First-principles data

compound, space group, case, theory, result
Y2ScInN4, R3m, "Ti on the In site, 1 in 4", DFT-r2SCAN, "a 3.348 angstrom; length of lattice vector c 32.45 angstrom; ⟨dNN⟩ (dopant site, 6-fold coordination) 2.215 angstrom; volume change per atom -1.651 %"
Ta2O5, Pmmn, "Rh substituting for Ta, 12.5% Rh", DFT-r2SCAN, "a 3.854 angstrom; b-axis length 12.87 angstrom; length of lattice vector c 3.870 angstrom; ⟨dNN⟩ (dopant site, 6-fold coordination) 1.949 angstrom; volume change per atom -0.736 %"
SnSSe, I2_12_12_1, "As on the Se site, 10% As", DFT-HSE06, "a 5.984 angstrom; b-axis length 6.229 angstrom; length of lattice vector c 10.16 angstrom; ⟨dNN⟩ (dopant site, 2-fold coordination) 2.623 angstrom; volume change per atom -0.642 %"
ThSe2Cl2, C2/m, -, r2SCAN+D3(BJ), a 6.948 angstrom; b-axis length 13.35 angstrom; length of lattice vector c 6.839 angstrom